Relaxed structures from a DFT study of an As vacancy near the interface of pseudomorphic Al0.25Ga0.75As on GaAs(001)

They can include metastable forms and reference structures, such as a clean host or a free molecule. Learned potentials proposed many of the starting structures, and made any amorphous part.

A periodic cell (Al12As95Ga84, net moment 1 μB), relaxed in r2SCAN:
191
Lattice="11.3359 0 0 0 11.3359 0 0 0 34.0223" pbc="T T T"
As 1.423 1.415 0.693
As 7.09 1.416 0.695
As 4.261 4.255 0.694
As 9.928 4.255 0.695
As 1.421 7.084 0.695
As 7.089 7.083 0.694
As 4.26 9.923 0.695
As 9.93 9.923 0.693
Ga 2.839 0.001 2.116
Ga 8.507 0 2.116
Ga 0.005 2.834 2.115
Ga 5.672 2.835 2.117
Ga 2.838 5.669 2.116
Ga 8.506 5.669 2.116
Ga 0.004 8.503 2.116
Ga 5.672 8.503 2.116
As 4.252 1.42 3.537
As 9.92 1.42 3.536
As 1.417 4.255 3.536
As 7.085 4.255 3.537
As 4.252 7.088 3.537
As 9.919 7.088 3.537
As 1.417 9.923 3.536
As 7.085 9.923 3.537
Ga 5.665 0.003 4.957
Ga 11.334 0.003 4.955
Ga 2.832 2.837 4.955
Ga 8.499 2.837 4.955
Ga 5.666 5.671 4.955
Ga 11.333 5.671 4.956
Ga 2.831 8.506 4.955
Ga 8.499 8.505 4.955
As 1.41 1.423 6.376
As 7.079 1.423 6.376
As 4.245 4.257 6.375
As 9.912 4.257 6.376
As 1.41 7.092 6.376
As 7.078 7.091 6.376
As 4.243 9.926 6.378
As 9.913 9.925 6.375
Ga 2.822 0.007 7.798
Ga 8.493 0.005 7.793
Ga 5.659 2.84 7.795
Ga 11.326 2.839 7.795
Ga 2.825 5.674 7.794
Ga 8.491 5.673 7.796
Ga 5.658 8.507 7.795
Ga 11.327 8.508 7.796
As 4.237 1.427 9.217
As 9.905 1.425 9.215
As 1.405 4.26 9.213
As 7.07 4.259 9.218
As 4.238 7.093 9.216
As 9.905 7.094 9.215
As 1.4 9.929 9.22
As 7.072 9.927 9.213
Ga 5.653 0.007 10.632
Ga 11.313 0.008 10.641
Ga 2.818 2.846 10.635
Ga 8.485 2.838 10.634
Ga 5.649 5.675 10.638
Ga 11.321 5.676 10.631
Ga 2.82 8.512 10.634
Ga 8.485 8.51 10.634
As 9.902 4.26 12.049
As 1.4 1.428 12.053
As 7.062 1.425 12.055
As 4.229 4.264 12.062
As 1.396 7.098 12.05
As 7.064 7.097 12.055
As 4.238 9.929 12.054
As 9.884 9.932 12.064
Ga 2.821 0.015 13.471
Ga 8.456 0.006 13.493
Ga 5.644 2.838 13.476
Ga 11.313 2.842 13.469
Ga 2.81 5.69 13.478
Ga 8.478 5.672 13.465
Ga 5.648 8.511 13.481
Ga 11.314 8.516 13.466
As 4.23 1.425 14.903
As 9.892 1.425 14.886
As 1.399 4.258 14.888
As 7.061 4.26 14.886
As 4.225 7.109 14.905
As 9.89 7.1 14.881
As 1.402 9.93 14.879
As 7.019 9.942 14.934
Ga 0.015 0.038 16.288
Ga 2.817 2.841 16.32
Ga 8.469 2.835 16.302
Ga 5.645 5.679 16.305
Ga 11.294 5.662 16.285
Ga 8.455 8.498 16.299
Ga 2.838 8.566 16.327
Ga 5.566 11.334 16.398
As 1.401 1.429 17.732
As 7.07 1.413 17.731
As 4.241 4.263 17.727
As 9.879 4.268 17.713
As 1.443 7.066 17.696
As 7.032 7.112 17.733
As 9.901 9.961 17.697
As 4.083 9.992 17.878
Ga 11.108 8.274 18.921
Ga 5.645 2.824 19.139
Ga 11.305 2.84 19.105
Ga 8.441 5.658 19.122
Ga 5.594 8.533 19.146
Ga 8.497 0.02 19.169
Ga 2.841 5.666 19.175
Ga 2.49 11.308 19.463
As 4.228 1.407 20.546
As 1.421 4.223 20.544
As 7.077 9.916 20.547
As 10.037 1.328 20.552
As 7.08 4.229 20.56
As 9.887 7.05 20.58
As 4.162 7.167 20.589
Al 0.446 11.141 21.652
Ga 2.615 8.67 21.927
Al 5.658 0.008 21.953
Ga 2.882 2.842 21.983
Ga 8.562 2.78 21.951
Al 0.036 5.645 21.963
Al 5.658 5.712 21.952
Ga 8.532 8.557 21.981
As 10.104 9.966 23.226
As 1.461 1.36 23.312
As 4.24 9.914 23.349
As 7.113 1.396 23.356
As 9.94 4.236 23.359
As 4.294 4.27 23.38
As 1.424 7.068 23.382
As 7.116 7.094 23.359
Ga 0.026 2.785 24.74
Ga 8.604 11.319 24.702
Ga 2.874 0.005 24.787
Ga 5.708 2.828 24.784
Ga 2.864 5.663 24.795
Ga 8.523 5.662 24.782
Ga 0.006 8.5 24.762
Ga 5.68 8.499 24.768
As 7.145 9.921 26.147
As 4.285 1.42 26.206
As 9.949 1.402 26.187
As 1.437 4.217 26.178
As 7.112 4.248 26.205
As 4.273 7.09 26.206
As 9.936 7.087 26.196
As 1.44 9.913 26.19
Ga 2.857 2.827 27.623
Ga 8.531 2.824 27.615
Al 0.024 5.654 27.591
Al 5.688 5.666 27.615
Ga 2.851 8.507 27.621
Ga 8.515 8.498 27.612
Al 0.028 11.324 27.608
Al 5.719 11.328 27.586
As 1.434 1.407 29.035
As 7.108 1.408 29.031
As 4.272 4.253 29.036
As 9.947 4.251 29.029
As 1.432 7.072 29.025
As 7.099 7.082 29.035
As 4.289 9.925 29.02
As 9.939 9.918 29.03
Ga 0.015 8.493 30.448
Ga 2.861 11.331 30.448
Ga 0.02 2.83 30.454
Ga 5.687 2.829 30.451
Ga 2.849 5.666 30.456
Ga 8.521 5.664 30.45
Ga 5.684 8.501 30.455
Ga 8.523 11.331 30.456
As 4.266 1.417 31.877
As 9.934 1.417 31.878
As 1.431 4.25 31.878
As 7.101 4.249 31.874
As 4.263 7.087 31.877
As 9.932 7.083 31.876
As 1.435 9.914 31.869
As 7.1 9.918 31.878
Ga 2.846 2.832 33.299
Ga 8.513 2.833 33.299
Al 0.011 5.666 33.293
Al 5.679 5.666 33.29
Ga 2.844 8.501 33.299
Ga 8.513 8.5 33.299
Al 0.015 11.332 33.288
Al 5.68 11.335 33.293

A periodic cell (Al12As95Ga84, net moment 1 μB), relaxed in r2SCAN:
191
Lattice="11.3359 0 0 0 11.3359 0 0 0 34.0223" pbc="T T T"
As 1.41 1.403 0.692
As 7.078 1.405 0.695
As 4.25 4.244 0.694
As 9.917 4.243 0.695
As 1.41 7.073 0.695
As 7.077 7.072 0.694
As 4.249 9.911 0.695
As 9.919 9.912 0.692
Ga 5.662 2.826 2.12
Ga 11.331 2.825 2.119
Ga 2.829 5.66 2.12
Ga 8.496 5.66 2.12
Ga 5.662 8.493 2.12
Ga 11.331 8.494 2.119
Ga 2.828 11.327 2.119
Ga 8.497 11.328 2.119
As 4.241 1.413 3.538
As 9.909 1.413 3.539
As 1.406 4.248 3.539
As 7.074 4.248 3.539
As 4.241 7.082 3.54
As 9.909 7.082 3.538
As 1.406 9.916 3.539
As 7.074 9.916 3.539
Ga 5.656 -0.001 4.962
Ga 2.823 2.832 4.961
Ga 8.49 2.833 4.961
Ga 5.657 5.667 4.961
Ga 11.324 5.668 4.962
Ga 2.822 8.501 4.962
Ga 8.491 8.501 4.961
Ga 11.325 11.335 4.961
As 1.401 1.42 6.381
As 7.068 1.422 6.381
As 4.235 4.254 6.381
As 9.902 4.255 6.381
As 1.4 7.091 6.383
As 7.069 7.088 6.38
As 4.233 9.923 6.383
As 9.903 9.923 6.381
Ga 2.814 0.006 7.806
Ga 8.484 0.005 7.802
Ga 5.651 2.84 7.805
Ga 11.319 2.84 7.802
Ga 2.817 5.673 7.802
Ga 8.484 5.673 7.805
Ga 5.651 8.507 7.802
Ga 11.319 8.511 7.807
As 4.227 1.428 9.224
As 9.896 1.428 9.221
As 1.396 4.261 9.22
As 7.062 4.262 9.227
As 4.23 7.094 9.223
As 9.896 7.097 9.224
As 1.392 9.934 9.232
As 7.063 9.928 9.22
Ga 5.643 0.01 10.641
Ga 2.809 2.848 10.646
Ga 8.481 2.845 10.646
Ga 11.315 5.681 10.641
Ga 2.813 8.512 10.645
Ga 8.477 8.515 10.646
Ga 11.306 0.02 10.655
Ga 5.644 5.681 10.65
As 1.387 1.445 12.073
As 7.056 1.429 12.06
As 4.219 4.269 12.069
As 9.896 4.27 12.061
As 1.391 7.099 12.063
As 7.056 7.106 12.07
As 4.226 9.934 12.063
As 9.882 9.938 12.071
Ga 2.799 0.011 13.48
Ga 8.455 0.014 13.498
Ga 5.638 2.845 13.479
Ga 11.312 2.874 13.502
Ga 2.803 5.688 13.497
Ga 8.481 5.688 13.48
Ga 5.638 8.523 13.498
Ga 11.314 8.526 13.48
As 4.213 1.431 14.894
As 9.891 1.435 14.892
As 1.382 4.302 14.943
As 7.054 4.272 14.886
As 4.207 7.118 14.917
As 9.896 7.113 14.897
As 1.393 9.932 14.905
As 7.032 9.942 14.939
Ga 11.304 0.019 16.312
Ga 2.806 2.841 16.321
Ga 8.472 2.855 16.297
Ga 5.636 5.69 16.301
Ga 8.489 8.52 16.325
Ga 5.573 0.012 16.363
Ga 11.317 5.763 16.375
Ga 2.795 8.527 16.365
As 1.391 1.411 17.735
As 7.039 1.441 17.704
As 4.217 4.279 17.719
As 9.888 4.285 17.707
As 7.05 7.105 17.719
As 9.917 9.935 17.741
As 4.116 9.973 17.839
As 1.346 7.229 17.859
Ga 8.475 0.027 19.087
Ga 5.635 2.848 19.124
Ga 11.299 2.846 19.091
Ga 2.764 5.679 19.116
Ga 8.482 5.691 19.126
Ga 5.652 8.557 19.116
Ga 0.029 8.783 19.425
Ga 2.584 11.301 19.383
As 4.239 1.413 20.537
As 9.971 1.35 20.499
As 1.413 4.216 20.539
As 7.111 4.215 20.531
As 4.275 7.05 20.503
As 9.915 7.091 20.537
As 7.109 9.91 20.539
Al 0.254 11.033 21.463
Al 5.687 0.004 21.907
Ga 8.549 2.773 21.94
Al 11.317 5.637 21.907
Ga 2.836 2.794 21.969
Al 5.698 5.62 21.959
Ga 8.522 8.479 21.972
Ga 3.056 8.266 22.173
As 1.381 1.252 23.202
As 10.053 9.933 23.216
As 7.104 1.384 23.353
As 4.262 4.223 23.367
As 9.938 4.216 23.352
As 1.385 7.032 23.381
As 7.093 7.054 23.369
As 4.291 9.937 23.38
Ga 0.019 2.722 24.686
Ga 8.59 11.301 24.694
Ga 5.687 2.803 24.778
Ga 2.858 5.618 24.802
Ga 8.517 5.631 24.779
Ga 5.701 8.461 24.803
Ga 11.324 8.518 24.759
Ga 2.8 11.331 24.755
As 4.252 1.385 26.177
As 9.939 1.381 26.177
As 1.412 4.17 26.152
As 7.097 4.222 26.2
As 4.255 7.064 26.208
As 9.935 7.066 26.179
As 1.427 9.893 26.195
As 7.145 9.906 26.156
Ga 2.845 2.803 27.61
Ga 8.519 2.801 27.607
Al 0.013 5.623 27.576
Al 5.679 5.641 27.614
Ga 2.838 8.482 27.627
Ga 8.517 8.474 27.611
Al 0.011 11.309 27.607
Al 5.693 11.307 27.577
As 1.421 1.39 29.03
As 7.089 1.386 29.02
As 4.258 4.229 29.028
As 9.934 4.231 29.02
As 1.415 7.044 29.018
As 7.091 7.062 29.029
As 4.275 9.905 29.019
As 9.93 9.9 29.03
Ga 5.675 2.809 30.447
Ga 8.511 5.645 30.448
Ga 0.005 8.472 30.447
Ga 2.848 11.316 30.448
Ga 0.007 2.814 30.452
Ga 2.838 5.645 30.452
Ga 5.675 8.483 30.453
Ga 8.506 11.313 30.451
As 4.254 1.401 31.875
As 9.919 1.402 31.872
As 1.419 4.234 31.876
As 7.088 4.232 31.869
As 4.251 7.069 31.872
As 9.92 7.067 31.875
As 1.423 9.897 31.865
As 7.087 9.902 31.876
Ga 2.835 2.819 33.301
Ga 8.502 2.819 33.3
Al 0.001 5.653 33.294
Al 5.669 5.652 33.289
Ga 2.835 8.487 33.299
Ga 8.502 8.486 33.301
Al 0.003 11.318 33.286
Al 5.669 11.321 33.294

A periodic cell (Al12As95Ga84, charge +1), relaxed in r2SCAN:
191
Lattice="11.3359 0 0 0 11.3359 0 0 0 34.0223" pbc="T T T"
As 1.407 1.403 0.692
As 7.075 1.406 0.696
As 4.247 4.245 0.695
As 9.914 4.245 0.695
As 1.408 7.074 0.696
As 7.075 7.073 0.694
As 4.246 9.913 0.695
As 9.916 9.913 0.694
Ga 5.664 2.83 2.118
Ga 11.332 2.829 2.117
Ga 2.83 5.664 2.118
Ga 8.498 5.664 2.118
Ga 5.664 8.498 2.118
Ga 11.332 8.498 2.118
Ga 2.829 11.332 2.117
Ga 8.498 11.332 2.118
As 4.245 1.417 3.535
As 9.913 1.417 3.535
As 1.41 4.252 3.535
As 7.078 4.252 3.535
As 4.245 7.085 3.536
As 9.913 7.085 3.535
As 1.41 9.92 3.535
As 7.078 9.92 3.535
Ga 5.664 0.006 4.953
Ga 11.333 0.005 4.953
Ga 2.831 2.839 4.953
Ga 8.498 2.839 4.952
Ga 5.665 5.673 4.953
Ga 11.333 5.674 4.954
Ga 2.83 8.507 4.953
Ga 8.499 8.507 4.953
As 1.412 1.426 6.372
As 7.079 1.427 6.373
As 4.246 4.26 6.373
As 9.913 4.261 6.372
As 1.411 7.097 6.375
As 7.08 7.094 6.372
As 4.244 9.929 6.372
As 9.914 9.929 6.374
Ga 2.831 0.014 7.79
Ga 8.499 0.015 7.788
Ga 5.666 2.849 7.791
Ga 11.333 2.848 7.786
Ga 2.832 5.682 7.788
Ga 8.499 5.683 7.789
Ga 5.665 8.516 7.786
Ga 11.333 8.519 7.794
As 4.245 1.436 9.211
As 9.914 1.437 9.209
As 1.412 4.269 9.207
As 7.081 4.271 9.214
As 4.248 7.103 9.21
As 9.913 7.104 9.212
As 1.413 9.942 9.218
As 7.079 9.937 9.207
Ga 5.666 0.021 10.621
Ga 11.332 0.033 10.631
Ga 2.83 2.858 10.624
Ga 8.504 2.859 10.626
Ga 5.667 5.695 10.628
Ga 11.334 5.689 10.622
Ga 2.835 8.523 10.626
Ga 8.496 8.525 10.625
As 7.083 1.441 12.042
As 4.244 4.28 12.046
As 1.414 7.108 12.044
As 4.252 9.944 12.049
As 9.914 9.945 12.045
As 1.407 1.461 12.059
As 9.917 4.282 12.051
As 7.08 7.115 12.056
Ga 2.824 0.026 13.448
Ga 5.671 2.867 13.448
Ga 8.503 0.033 13.456
Ga 0.001 2.89 13.485
Ga 2.833 5.7 13.462
Ga 8.507 5.704 13.466
Ga 5.666 8.535 13.475
Ga 11.331 8.527 13.454
As 9.918 1.45 14.882
As 4.241 1.451 14.861
As 1.401 4.339 14.925
As 7.083 4.285 14.874
As 4.236 7.12 14.893
As 9.924 7.122 14.895
As 1.414 9.942 14.872
As 7.106 9.944 14.895
Ga 5.68 0.051 16.258
Ga 2.845 2.892 16.264
Ga 8.507 2.879 16.284
Ga 5.667 5.702 16.284
Ga 2.779 8.501 16.308
Ga 8.534 8.533 16.329
Ga 11.303 11.324 16.276
Ga 0.01 5.793 16.387
As 1.372 1.461 17.667
As 7.068 1.465 17.689
As 4.235 4.303 17.707
As 9.928 4.288 17.715
As 7.088 7.106 17.71
As 4.274 9.902 17.68
As 9.956 9.94 17.771
As 1.356 7.281 17.888
Ga 3.072 0.267 18.857
Ga 8.487 0.039 19.073
Ga 5.685 2.902 19.099
Ga 11.315 2.859 19.139
Ga 2.779 5.706 19.101
Ga 8.536 5.722 19.124
Ga 5.709 8.533 19.14
Ga 0.112 8.907 19.526
As 9.937 1.371 20.517
As 1.42 4.251 20.539
As 7.128 4.261 20.534
As 4.267 7.071 20.506
As 9.96 7.147 20.54
As 7.13 9.921 20.54
As 4.282 1.452 20.557
Al 0.025 11.026 21.657
Al 11.306 5.654 21.922
Al 5.695 11.309 21.923
Ga 2.783 2.797 21.967
Ga 8.52 2.794 21.956
Al 5.669 5.621 21.962
Ga 8.492 8.446 21.984
Ga 3.016 8.271 22.172
As 1.358 1.229 23.205
As 9.94 9.886 23.326
As 7.078 1.393 23.359
As 4.236 4.207 23.36
As 9.925 4.224 23.355
As 1.371 7.031 23.4
As 7.064 7.037 23.38
As 4.266 9.932 23.376
Ga 11.329 2.72 24.697
Ga 5.661 2.803 24.792
Ga 2.84 5.606 24.814
Ga 8.5 5.626 24.795
Ga 5.675 8.455 24.812
Ga 11.313 8.498 24.808
Ga 2.787 11.32 24.771
Ga 8.518 11.313 24.758
As 4.23 1.383 26.185
As 9.918 1.382 26.189
As 1.394 4.159 26.157
As 7.079 4.217 26.206
As 4.236 7.055 26.212
As 9.911 7.053 26.203
As 1.414 9.892 26.21
As 7.099 9.896 26.187
Ga 2.826 2.8 27.626
Ga 8.501 2.803 27.626
Al 5.665 5.638 27.624
Al 11.333 5.612 27.592
Ga 2.824 8.474 27.642
Ga 8.498 8.471 27.634
Al 5.66 11.306 27.602
Al 11.33 11.31 27.621
As 1.405 1.388 29.04
As 7.072 1.383 29.027
As 4.244 4.227 29.033
As 9.918 4.226 29.033
As 1.401 7.037 29.023
As 7.074 7.057 29.039
As 4.253 9.899 29.034
As 9.915 9.899 29.037
Ga 5.663 2.81 30.457
Ga 11.331 2.812 30.465
Ga 2.828 5.644 30.461
Ga 8.499 5.645 30.46
Ga 5.663 8.482 30.465
Ga 11.329 8.47 30.454
Ga 2.831 11.314 30.462
Ga 8.493 11.314 30.462
As 4.244 1.4 31.878
As 9.909 1.4 31.878
As 1.411 4.232 31.881
As 7.079 4.231 31.874
As 4.241 7.067 31.877
As 9.911 7.066 31.879
As 1.411 9.894 31.871
As 7.079 9.901 31.881
Ga 2.83 2.821 33.306
Ga 8.496 2.821 33.305
Al 5.664 5.654 33.294
Al 11.332 5.655 33.298
Ga 2.829 8.488 33.305
Ga 8.498 8.489 33.306
Al 5.663 11.323 33.298
Al 11.332 11.319 33.291

A periodic cell (Al12As95Ga84, charge +1), relaxed in r2SCAN:
191
Lattice="11.3359 0 0 0 11.3359 0 0 0 34.0223" pbc="T T T"
As 1.415 1.414 0.698
As 7.082 1.415 0.698
As 4.254 4.254 0.698
As 9.921 4.254 0.698
As 1.414 7.084 0.698
As 7.082 7.083 0.698
As 4.252 9.923 0.698
As 9.922 9.921 0.698
Ga 2.834 0.001 2.118
Ga 8.502 0 2.116
Ga 0 2.834 2.116
Ga 5.668 2.835 2.117
Ga 2.834 5.669 2.116
Ga 8.502 5.668 2.117
Ga -0.001 8.502 2.118
Ga 5.667 8.503 2.116
As 4.252 1.417 3.536
As 9.92 1.416 3.535
As 1.417 4.252 3.535
As 7.085 4.252 3.535
As 4.251 7.085 3.535
As 9.919 7.084 3.536
As 1.417 9.92 3.535
As 7.085 9.92 3.535
Ga 0.001 0 4.949
Ga 5.669 0 4.95
Ga 2.835 2.835 4.949
Ga 8.502 2.834 4.948
Ga 0 5.668 4.95
Ga 5.668 5.668 4.949
Ga 2.834 8.502 4.948
Ga 8.502 8.502 4.949
As 1.418 1.416 6.369
As 7.086 1.417 6.37
As 4.252 4.251 6.37
As 9.919 4.25 6.37
As 1.417 7.085 6.369
As 7.085 7.085 6.37
As 4.251 9.919 6.369
As 9.92 9.918 6.369
Ga 2.836 0.001 7.783
Ga 8.504 0 7.781
Ga 0.001 2.833 7.781
Ga 5.669 2.834 7.782
Ga 2.835 5.669 7.781
Ga 8.502 5.667 7.782
Ga 0 8.501 7.783
Ga 5.668 8.502 7.781
As 4.253 1.417 9.205
As 9.921 1.416 9.205
As 1.418 4.25 9.201
As 7.086 4.25 9.206
As 4.252 7.085 9.205
As 9.919 7.083 9.205
As 1.418 9.918 9.206
As 7.086 9.918 9.201
Ga 0.002 -0.001 10.616
Ga 5.673 0 10.613
Ga 2.836 2.837 10.613
Ga 8.504 2.832 10.616
Ga 0 5.664 10.613
Ga 5.668 5.668 10.616
Ga 2.835 8.501 10.617
Ga 8.499 8.5 10.613
As 1.42 1.421 12.037
As 7.088 1.416 12.04
As 9.921 4.249 12.04
As 4.252 4.251 12.041
As 1.417 7.079 12.037
As 7.085 7.084 12.041
As 4.258 9.92 12.037
As 9.916 9.916 12.037
Ga 2.847 0.011 13.441
Ga 8.506 0 13.449
Ga 0.001 2.83 13.449
Ga 5.675 2.838 13.449
Ga 2.837 5.67 13.45
Ga 8.499 5.662 13.449
Ga 11.326 8.489 13.441
Ga 5.667 8.5 13.45
As 1.419 9.918 14.842
As 4.26 1.423 14.878
As 9.921 1.416 14.877
As 1.419 4.249 14.877
As 7.087 4.249 14.879
As 4.252 7.084 14.878
As 9.914 7.077 14.879
As 7.088 9.918 14.877
Ga 5.692 0.02 16.287
Ga 8.504 2.833 16.293
Ga 2.858 2.855 16.289
Ga 11.317 5.645 16.288
Ga 5.67 5.667 16.29
Ga 2.82 8.516 16.257
Ga 8.482 8.479 16.29
Ga 0.017 11.32 16.254
As 1.388 1.427 17.697
As 7.104 1.416 17.729
As 9.92 4.232 17.729
As 4.255 4.27 17.728
As 1.45 7.068 17.698
As 7.067 7.081 17.728
As 4.27 9.887 17.697
As 9.911 9.948 17.698
Ga 3.057 0.215 18.936
Ga 11.124 8.283 18.941
Ga 5.697 2.861 19.122
Ga 8.475 5.64 19.123
Ga 8.515 0.009 19.171
Ga 11.328 2.822 19.171
Ga 2.861 5.688 19.177
Ga 5.648 8.475 19.177
As 1.419 4.255 20.549
As 7.082 9.917 20.549
As 10.044 1.292 20.591
As 4.278 1.45 20.587
As 7.083 4.253 20.579
As 9.886 7.058 20.587
As 4.102 7.234 20.609
Ga 2.471 8.865 21.853
Al 0.248 11.088 21.923
Ga 2.811 2.847 21.996
Ga 8.555 2.781 21.977
Al 0.025 5.67 21.989
Al 5.603 5.734 21.951
Ga 8.49 8.525 21.996
Al 5.667 11.31 21.988
As 1.417 7.144 23.344
As 4.192 9.92 23.344
As 1.424 1.369 23.363
As 7.087 1.41 23.372
As 9.926 4.249 23.372
As 4.254 4.266 23.372
As 7.07 7.082 23.372
As 9.967 9.912 23.363
Ga 2.863 0.012 24.819
Ga 8.523 0.003 24.785
Ga 5.673 2.842 24.799
Ga 11.333 2.814 24.785
Ga 2.833 5.702 24.773
Ga 8.494 5.663 24.799
Ga 5.634 8.504 24.773
Ga 11.324 8.473 24.819
As 4.261 1.435 26.225
As 9.921 1.415 26.212
As 1.42 4.255 26.18
As 7.086 4.25 26.216
As 4.243 7.093 26.211
As 9.901 7.075 26.225
As 1.418 9.919 26.208
As 7.081 9.917 26.18
Al 5.68 0.001 27.62
Ga 8.503 2.833 27.642
Ga 2.833 2.851 27.634
Al -0.001 5.657 27.62
Al 5.664 5.673 27.626
Ga 2.827 8.51 27.64
Ga 8.485 8.504 27.634
Al 0.006 11.331 27.628
As 1.414 1.42 29.04
As 7.084 1.411 29.047
As 4.253 4.262 29.048
As 9.925 4.252 29.047
As 1.41 7.076 29.04
As 7.074 7.083 29.048
As 4.26 9.926 29.04
As 9.916 9.923 29.04
Ga 2.837 0.005 30.462
Ga 8.504 -0.001 30.471
Ga 0.001 2.832 30.471
Ga 5.667 2.835 30.466
Ga 2.831 5.672 30.471
Ga 8.501 5.669 30.466
Ga 5.664 8.505 30.471
Ga 11.331 8.5 30.461
As 4.25 1.419 31.884
As 9.919 1.417 31.887
As 1.417 4.251 31.886
As 7.085 4.251 31.883
As 4.248 7.088 31.887
As 9.917 7.086 31.884
As 1.417 9.919 31.876
As 7.085 9.919 31.886
Al 5.668 0.001 33.299
Ga 2.834 2.835 33.308
Ga 8.502 2.835 33.307
Al -0.001 5.669 33.299
Al 5.667 5.669 33.299
Ga 2.831 8.506 33.306
Ga 8.501 8.502 33.308
Al 0.002 11.334 33.298

A periodic cell (Al12As95Ga84, charge +3), relaxed in r2SCAN:
191
Lattice="11.3359 0 0 0 11.3359 0 0 0 34.0223" pbc="T T T"
As 1.416 1.416 0.691
As 7.083 1.417 0.692
As 4.252 4.253 0.691
As 9.919 4.253 0.691
As 1.414 7.086 0.691
As 7.083 7.085 0.691
As 4.25 9.922 0.691
As 9.92 9.92 0.691
Ga 2.834 0.001 2.121
Ga 8.502 0.001 2.12
Ga -0.001 2.834 2.12
Ga 5.667 2.835 2.121
Ga 2.833 5.67 2.12
Ga 8.501 5.669 2.121
Ga 5.667 8.503 2.12
Ga 11.335 8.502 2.121
As 4.252 1.417 3.531
As 9.919 1.417 3.53
As 1.416 4.253 3.53
As 7.084 4.253 3.53
As 4.251 7.085 3.53
As 9.919 7.085 3.531
As 1.416 9.92 3.53
As 7.084 9.92 3.53
Ga 0 0 4.96
Ga 5.668 0.001 4.96
Ga 2.834 2.835 4.959
Ga 8.502 2.834 4.959
Ga -0.001 5.668 4.96
Ga 5.667 5.669 4.96
Ga 2.833 8.503 4.958
Ga 8.501 8.502 4.959
As 1.417 1.417 6.367
As 7.085 1.418 6.368
As 4.251 4.252 6.368
As 9.918 4.251 6.368
As 1.417 7.086 6.367
As 7.085 7.085 6.368
As 4.25 9.919 6.367
As 9.919 9.919 6.367
Ga 2.835 0.001 7.798
Ga 8.503 0 7.796
Ga 0 2.833 7.796
Ga 5.669 2.835 7.797
Ga 2.834 5.67 7.796
Ga 8.501 5.668 7.798
Ga -0.001 8.502 7.798
Ga 5.667 8.502 7.796
As 4.252 1.418 9.206
As 9.92 1.416 9.206
As 1.417 4.251 9.203
As 7.085 4.251 9.208
As 4.25 7.086 9.206
As 9.918 7.084 9.206
As 1.417 9.919 9.207
As 7.085 9.919 9.203
Ga 0.001 0 10.633
Ga 5.672 0.001 10.63
Ga 2.835 2.838 10.63
Ga 8.503 2.833 10.633
Ga -0.001 5.665 10.63
Ga 5.667 5.669 10.633
Ga 2.834 8.502 10.634
Ga 8.499 8.501 10.63
As 1.419 1.421 12.04
As 7.087 1.416 12.044
As 9.92 4.25 12.044
As 4.251 4.252 12.044
As 1.416 7.08 12.041
As 7.085 7.085 12.044
As 4.256 9.92 12.04
As 9.915 9.917 12.04
Ga 2.846 0.011 13.456
Ga 8.505 0.001 13.464
Ga 0 2.831 13.464
Ga 5.674 2.839 13.464
Ga 2.836 5.67 13.465
Ga 8.498 5.663 13.464
Ga 5.666 8.501 13.465
Ga 11.325 8.49 13.456
As 1.418 9.918 14.845
As 4.259 1.424 14.882
As 9.92 1.416 14.881
As 1.418 4.25 14.88
As 7.087 4.25 14.883
As 4.251 7.085 14.882
As 9.913 7.078 14.883
As 7.087 9.918 14.88
Ga 5.691 0.02 16.297
Ga 8.503 2.833 16.302
Ga 2.857 2.856 16.299
Ga 11.316 5.645 16.297
Ga 5.669 5.667 16.299
Ga 2.819 8.517 16.266
Ga 8.48 8.48 16.3
Ga 0.017 11.321 16.263
As 1.387 1.428 17.7
As 7.104 1.417 17.732
As 9.92 4.232 17.732
As 4.255 4.271 17.731
As 1.45 7.067 17.699
As 7.065 7.082 17.731
As 4.27 9.887 17.699
As 9.909 9.949 17.699
Ga 3.059 0.218 18.937
Ga 11.117 8.277 18.938
Ga 5.697 2.862 19.127
Ga 8.473 5.639 19.127
Ga 8.515 0.01 19.175
Ga 11.327 2.822 19.176
Ga 2.861 5.69 19.181
Ga 5.647 8.476 19.182
As 1.42 4.255 20.549
As 7.082 9.917 20.549
As 10.044 1.292 20.592
As 4.279 1.452 20.588
As 7.083 4.253 20.581
As 9.884 7.057 20.588
As 4.099 7.237 20.611
Ga 2.467 8.869 21.847
Al 5.601 5.735 21.947
Al 0.251 11.085 21.916
Ga 2.811 2.848 21.995
Ga 8.555 2.781 21.973
Al 0.025 5.669 21.988
Ga 8.488 8.526 21.995
Al 5.667 11.311 21.989
As 1.416 7.146 23.34
As 4.19 9.921 23.34
As 1.425 1.368 23.359
As 7.088 1.411 23.37
As 9.925 4.248 23.369
As 4.253 4.267 23.369
As 7.069 7.083 23.369
As 9.968 9.911 23.359
Ga 2.862 0.013 24.814
Ga 8.524 0.002 24.777
Ga 5.673 2.842 24.792
Ga 11.334 2.812 24.776
Ga 2.83 5.705 24.766
Ga 8.494 5.663 24.792
Ga 5.631 8.505 24.765
Ga 11.323 8.473 24.814
As 4.26 1.435 26.218
As 9.922 1.414 26.206
As 1.419 4.255 26.173
As 7.085 4.251 26.209
As 4.242 7.094 26.204
As 9.901 7.075 26.218
As 1.417 9.919 26.203
As 7.081 9.917 26.173
Al 5.679 0.001 27.614
Ga 8.503 2.833 27.631
Ga 2.831 2.851 27.625
Al 0 5.657 27.614
Al 5.662 5.673 27.618
Ga 2.827 8.509 27.632
Ga 8.485 8.505 27.625
Al 0.005 11.331 27.622
As 1.415 1.422 29.032
As 7.085 1.413 29.039
As 4.25 4.261 29.039
As 9.923 4.251 29.038
As 1.411 7.078 29.033
As 7.075 7.085 29.039
As 4.258 9.925 29.033
As 9.914 9.921 29.032
Ga 2.836 0.005 30.456
Ga 8.503 0 30.465
Ga 0 2.833 30.465
Ga 5.666 2.835 30.459
Ga 2.831 5.672 30.465
Ga 8.501 5.67 30.459
Ga 5.664 8.505 30.465
Ga 11.331 8.5 30.456
As 4.249 1.42 31.875
As 9.918 1.418 31.879
As 1.417 4.251 31.878
As 7.085 4.251 31.874
As 4.247 7.089 31.879
As 9.916 7.087 31.875
As 1.417 9.919 31.869
As 7.085 9.919 31.878
Al 0.001 -0.001 33.297
Al 5.667 0.002 33.298
Ga 2.833 2.835 33.305
Ga 8.5 2.836 33.304
Al 5.667 5.669 33.297
Al 11.334 5.669 33.298
Ga 2.83 8.506 33.303
Ga 8.501 8.503 33.305
